crystal & symmetry & system & theory & remark & result \\
\hline
one K atom on free-standing monolayer 1H-MoS2 with one Mo vacancy & - & - & RPBE on r²SCAN+rVV10 geometries & the same calculation in r2SCAN+rVV10 missed its lab check & adsorption energy at the most stable site, relative to the isolated atom (positive = bound) 2.84 eV; transition-state energy relative to the isolated atom, for passage through the sheet 0.06 eV; energy of the lowest-energy site referenced to the adatom on the pristine sheet -1.62 eV; energy of the penetration transition state referenced to the adatom on the pristine sheet 1.28 eV \\
K adatom on a free-standing 1T-ZrS$_2$ monolayer containing a single top-layer S vacancy & - & - & r²SCAN+rVV10 & this method missed its lab check & adsorption energy at the most stable site, relative to the isolated atom (positive = bound) 2.86 eV; transition-state energy relative to the isolated atom, for passage through the sheet 1.33 eV; E$_f$ at the lowest-energy site (μ_K = bulk K) -1.94 eV; transition-state energy for passing through the sheet, relative to bulk K 2.25 eV; energy of the lowest-energy site referenced to the adatom on the pristine sheet 0.15 eV; energy of the penetration transition state referenced to the adatom on the pristine sheet 4.34 eV \\
one Cu atom adsorbed on 2% biaxially tensile-strained free-standing pristine monolayer 1H-MoS$_2$ & - & - & RPBE on r²SCAN+rVV10 geometries & the same calculation in r2SCAN+rVV10 missed its lab check & adsorption energy at the most stable site, relative to the isolated atom (positive = bound) 0.82 eV; transition-state energy relative to the isolated atom, for passage through the sheet 2.70 eV \\
one F atom on defective freestanding ML h-BN (single V_B) & - & - & r²SCAN+rVV10 & barely checked against measurements; a lower state that displaces an atom of the sheet isn't counted & adsorption energy at the most favorable site (isolated-atom reference, positive if exothermic) 2.89 eV; energy relative to ½ F2 (at its deepest site) -2.04 eV; energy relative to an adatom on the pristine sheet (at its deepest site) -1.26 eV \\
single Fe atom on unsupported 1H-phase WSe$_2$ monolayer with a W vacancy and three of the Se atoms bonded to it also missing, cut from the upper face & - & - & rev-vdW-DF2 on r²SCAN+rVV10 geometries & the same calculation in r2SCAN+rVV10 missed its lab check & adsorption energy at the most stable site, relative to the isolated atom (positive = bound) 5.29 eV; energy of the lowest-energy site referenced to the adatom on the pristine sheet -3.76 eV \\
one C atom on a free-standing trigonal prismatic (1H) WS$_2$ monolayer with one top-plane S atom removed & - & - & HSE06-D3(BJ) on r²SCAN+rVV10 geometries & barely checked against measurements & adsorption energy at the most favorable site (isolated-atom reference, positive if exothermic) 7.17 eV \\
Mo & Im$\bar{3}$m & Al-Al pair (Al on Mo's site), supercell of 108 sites, pair distance 3.15 Å, ideal sites 3.15 Å apart, 4 shared host neighbours & PBEsol on rescaled r²SCAN geometries & the same calculation in r2SCAN missed its lab check on indium's pairs in Cu and Ag & binding energy E$_b$ (positive values indicate an attractive interaction) -0.197 eV \\
isolated H atom on a free-standing pristine graphene sheet & - & - & r²SCAN+rVV10 & barely checked against measurements & adsorption energy at the most favorable site (isolated-atom reference, positive if exothermic) 0.85 eV; energy relative to ½ H2 (at its deepest site) 1.48 eV \\
Cu & Fm-3m & Al-Cl pair (Al on Cu's site and Cl on Cu's site), 108-site supercell, 2.94 Å apart, on lattice sites 2.53 Å apart, sharing no host neighbours & PBEsol on rescaled r²SCAN geometries & the same calculation in r2SCAN missed its lab check on indium's pairs in Cu and Ag & binding energy E$_b$ (positive values indicate an attractive interaction) -0.091 eV \\
one Sr atom on free-standing graphene with a 21.8° tilt boundary of pentagons and heptagons & - & - & HSE06+rVV10 on r²SCAN+rVV10 geometries & the same calculation in r2SCAN+rVV10 missed its lab check & adsorption energy at the most stable site, relative to the isolated atom (positive = bound) 1.91 eV; transition-state energy relative to the isolated atom, for passage through the sheet 10.49 eV; energy of the lowest-energy site referenced to the adatom on the pristine sheet -0.90 eV; energy of the penetration transition state referenced to the adatom on the pristine sheet 11.50 eV \\
single Sb atom on freestanding monolayer 1H-WS$_2$ with one W and its six coordinating S atoms removed & - & - & RPBE on r²SCAN+rVV10 geometries & the same calculation in r2SCAN+rVV10 missed its lab check; the empty opening is metastable & adsorption energy at the most stable site, relative to the isolated atom (positive = bound) 6.39 eV; energy of the lowest-energy site referenced to the adatom on the pristine sheet -6.48 eV \\
single Au atom on free-standing ML 1H-WSe$_2$ with one empty Se column & - & - & r²SCAN+rVV10 & this method missed its lab check & adsorption energy at the most stable site, relative to the isolated atom (positive = bound) 2.87 eV; transition-state energy relative to the isolated atom, for passage through the sheet -0.56 eV; E$_f$ at the lowest-energy site (μ_Au = bulk Au) 0.94 eV; transition-state energy for passing through the sheet, relative to bulk Au 3.26 eV; energy of the lowest-energy site referenced to the adatom on the pristine sheet -1.92 eV; energy of the penetration transition state referenced to the adatom on the pristine sheet 0.39 eV \\